DFT results

| Crystal | Space group | Case | Method | Result |
|---|---|---|---|---|
| GaO | Imm2 | interstitial Ga | r2SCAN, against HSE06's band edges | defect's donor level, below the conduction-band bottom 0.30 eV; defect's deepest level, from the nearer band edge 0.30 eV |
| γ-Y2Si2O7 | P21/c | Cl_i | r2SCAN, against HSE06's band edges | defect's donor level, below the conduction-band bottom 4.97 eV; defect's acceptor level, above the valence-band top 2.18 eV; defect's deepest level, from the nearer band edge 2.18 eV |
| ordered Hf0.75Ti0.25O2 | I-42m | Sc_Hf | r2SCAN, against HSE06's band edges | defect's donor level, below the conduction-band bottom 4.15 eV; defect's deepest level, from the nearer band edge 1.00 eV; defect's acceptor level, above the valence-band top 1.00 eV; defect's classical barrier to capture 0.98 eV; peak energy of the acceptor's emission 2.63 eV |
| GeAs2Se4 | R-3m | V on As's site | r2SCAN+rVV10, against HSE06's band edges | defect's donor level, below the conduction-band bottom 0.77 eV; defect's acceptor level, above the valence-band top 0.33 eV |
| Ag2GeTe2S | Cmc21 | interstitial Li | r2SCAN+rVV10, against HSE06's band edges | defect's donor level, below the conduction-band bottom 0.22 eV; defect's acceptor level, above the valence-band top 0.46 eV; defect's deepest level, from the nearer band edge 0.22 eV |
| CaFe2O4-type CaGa2O4 | - | Co_Ga | r2SCAN, against HSE06's band edges | defect's donor level, below the conduction-band bottom 3.44 eV; defect's acceptor level, above the valence-band top 3.40 eV; defect's deepest level, from the nearer band edge 1.68 eV |
| Pb2MgO5 | Cmcm | Na_Mg | r2SCAN, against HSE06's band edges | defect's donor level, below the conduction-band bottom 0.06 eV; defect's acceptor level, above the valence-band top 1.38 eV; defect's deepest level, from the nearer band edge 0.52 eV |
| ordered Mg0.5Hg0.5SiP2 | I-4 | N_i | r2SCAN, against HSE06's band edges | defect's donor level, below the conduction-band bottom 1.60 eV; defect's acceptor level, above the valence-band top 1.16 eV; defect's deepest level, from the nearer band edge 1.04 eV |
| fergusonite LuNbO4 | C2/c | Na_i | r2SCAN, against HSE06's band edges | defect's donor level, below the conduction-band bottom 0.90 eV; defect's deepest level, from the nearer band edge 0.90 eV |
| K3ReN3 | P21/c | H_i | r2SCAN, against HSE06's band edges | defect's donor level, below the conduction-band bottom 1.49 eV; defect's deepest level, from the nearer band edge 1.25 eV; defect's acceptor level, above the valence-band top 1.25 eV |
| Ba2Si5N8 | Pmn21 | Ca_i | r2SCAN, against HSE06's band edges | defect's donor level, below the conduction-band bottom 0.29 eV; defect's deepest level, from the nearer band edge 1.13 eV |
| Ca2SnO4 | Pbam | Sr_Ca | r2SCAN, against HSE06's band edges | defect's donor level, below the conduction-band bottom 3.84 eV; defect's deepest level, from the nearer band edge 0.65 eV |